Computed values

HSE03 run on BaSrIn (space group F-43m), (110) surface, thickness t = 14.4 Å (remark: doubtful: it includes the strain energy of another functional's geometry) finished: E_surf = 0.4 J/m2
PBEsol+DMFT run on Ba3Fe2InO9 (space group P-3m1), Zn_Fe defect, substitution level 1/4 finished: largest long-lived d-shell local moment in the paramagnetic state = 3.064 μ_B, maximum equal-time d-shell moment = 3.308 μ_B
LDA run on HgZnS2, (100)-oriented film, thickness ≈ 10 Å, indices referred to the ordered cell, Se substituted for the outermost S finished: IP = 5.8 eV
GGA-PBEsol run on Ba2Ga3Sn (space group Pmm2), neutral V_Ba defect (next to 10 Ga and 2 Sn), 24-site supercell finished: mean density of states in a window of roughly ±0.4 eV centred on E_F = 0.491 states/eV per atom